{"formula": "Ge/TaC(100) (single adatom, bare surface)", "xc": "transition-state theory on RPBE with r2SCAN+rVV10's prefactor", "remark": "the same calculation in r2SCAN+rVV10 missed its lab check on barriers", "rate per path of hopping in the easiest direction (25 °C) [s⁻¹]": 6000, "rate per path of hopping in the easiest direction (100 °C) [s⁻¹]": 290000, "rate per path of hopping in the easiest direction (250 °C) [s⁻¹]": 2.4e+07, "rate per path of hopping in the easiest direction (400 °C) [s⁻¹]": 2.7e+08}
{"formula": "Os/MgO(100) (single adatom, bare surface)", "xc": "transition-state theory on HSE06//r2SCAN+rVV10 with r2SCAN+rVV10's prefactor", "remark": "the same calculation in r2SCAN+rVV10 missed its lab check on barriers; functionals disagree on its spin", "rate per path of hopping in the easiest direction (25 °C) [s⁻¹]": 200, "rate per path of hopping in the easiest direction (100 °C) [s⁻¹]": 17000, "rate per path of hopping in the easiest direction (250 °C) [s⁻¹]": 2.6e+06, "rate per path of hopping in the easiest direction (400 °C) [s⁻¹]": 4.2e+07}